We ran transition-state theory on HSE06-D3(BJ)//r2SCAN+rVV10 on the etch step (*Si)3Si(OH) + HF(g) → (*Si)2SiF(OH) + *SiH (HF breaking the Si-Si back bond) on hydrogen-terminated silicon (111) with one Si-H bond per top-layer atom (computational cell spanning 1.15 nm² in the surface plane) (remark: r2SCAN+rVV10 missed its lab check on barriers) and found that its decadic logarithm of the barrier-crossing frequency per vacant site in s⁻¹ from the gas at 1 Torr and 25 °C is -24.2, its decadic logarithm of the barrier-crossing frequency per vacant site in s⁻¹ from the gas at 1 Torr and 250 °C is -12.7, its decadic logarithm of the barrier-crossing frequency per vacant site in s⁻¹ from the gas at 1 Torr and 600 °C is -6.4, its log10 of the forward rate constant (s⁻¹) at 25 °C, starting from the adsorbed reactant is -21.7, its log10 of the forward rate constant (s⁻¹) at 250 °C, starting from the adsorbed reactant is -7.4 and its log10 of the forward rate constant (s⁻¹) at 600 °C, starting from the adsorbed reactant is 0.2.